1. wurtzite-type AlN with indium substituted on 8.33% of the cation sites, (0001) film, in-plane biaxial strain +1%, a single quasi-random Al44In4N48 configuration: r2SCAN (remark: not checked against measurements) longitudinal sound speed along c at open circuit 10.09 km/s
2. wurtzite AlN co-doped with Be (12.5% of cation sites) and Sn (12.5% of cation sites), unstressed, disorder represented by a single Al36Be6Sn6N48 quasirandom cell: HSE06 longitudinal sound speed along c at open circuit 9.67 km/s
3. wurtzite-type AlN with lutetium substituted on 16.7% of the cation sites, (0001) film, in-plane biaxial strain 0%, a single quasi-random Al40Lu8N48 configuration: LDA (remark: not checked against measurements) longitudinal sound speed along c at open circuit 8.02 km/s
4. wurtzite AlN with Mg on 16.7% of the cation sites and Ta on 8.33% of the cation sites, stress-free, one quasi-random Al36Mg8Ta4N48 cell: PBEsol longitudinal sound speed along c at open circuit 8.60 km/s